Simulation summary

| Crystal | System | Method | Remark | Pt 4f7/2 BE (vs. EF, one-point calibration to experiment) [eV] | Pt 4f7/2 binding energy shift relative to the substrate peak [eV] |
|---|---|---|---|---|---|
| bare Pt(111) | surface Pt atom (bonded to H and 9 Pt; level with the adsorbate-free surface's top heavy atom; one of 3 alike) beside the adsorbed product of the step GeH4 → GeH3* + H*, coverage 0.94 per nm² | RPBE ΔSCF on r²SCAN+rVV10 geometries | its lab check passed, but had no case like this; the program warned about the relaxation's electronic state; the product may have lower forms | 70.84 | -0.23 |